Computed values

At the DFT-HSE06 level, tetragonal (P42/nmc) Hf0.75Zr0.25O2 with Ba on 6.25% of the cation sites and compensating vacancies on 3.12% of the O sites (stress-free, one quasi-random Hf23Zr7Ba2O62 cell) (remark: the same calculation in r2SCAN+rVV10 missed its lab check; the tetragonal cell is distorted, and is tetragonal only on average; linear only in small fields) shows a mean static dielectric constant at fixed strain of 27.5, a minimum principal value of the static relative permittivity tensor at fixed strain of 22.6, an intermediate principal component of the static permittivity tensor (clamped) of 28.3 and a highest principal static k value at fixed strain of 31.7.
According to DFT-PBEsol, KTaO3 with the perovskite structure ((110) film at +2% biaxial strain, space group Cmm2, pseudocubic axes a ≤ b, single domain at 0 K and fixed strain) (remark: the same calculation in r2SCAN+rVV10 missed its lab check; the cell is polar, so this may be a frozen ferroelectric's response; the soft mode is very sensitive to the pseudopotentials) has an average static dielectric constant of 182, a total (electronic + ionic) out-of-plane dielectric constant of 194, a static dielectric tensor component εaa of 255, a b-axis static dielectric constant of 255 and a static dielectric constant along c of 35.1.
At the r2SCAN+rVV10 level, tetragonal (P42/nmc) HfO2 with Lu on 6.25% of the cation sites and compensating vacancies on 1.56% of the O sites (clamped to the polar phase's (001) plane at +2% biaxial strain, in its own lowest orientation, one quasi-random Hf30Lu2O63 cell) (remark: this method missed its lab check; the tetragonal cell is distorted, and is tetragonal only on average) shows a mean static dielectric constant at fixed strain of 27.2, a static ε^S33 in the film frame, with the fourfold axis in the film plane of 26.9, a minimum principal value of the static relative permittivity tensor at fixed strain of 17.0, an intermediate principal component of the static permittivity tensor (clamped) of 26.7 and a highest principal static k value at fixed strain of 37.9.
At the DFT (LDA) level, t-HfO2 (P42/nmc) with 3.12% N on the anion sites and 1.56% compensating O vacancies (per O site) (clamped to the polar phase's (001) plane at -2% biaxial strain, in its own lowest orientation, Hf32O61N2 cell) (remark: the same calculation in r2SCAN+rVV10 missed its lab check; the tetragonal cell is distorted, and is tetragonal only on average) shows a mean static dielectric constant at fixed strain of 33.2, a static εzz at fixed strain (z along both the film normal and the fourfold axis) of 20.6, a minimum principal value of the static relative permittivity tensor at fixed strain of 20.6, an intermediate principal component of the static permittivity tensor (clamped) of 31.7 and a highest principal static k value at fixed strain of 47.3.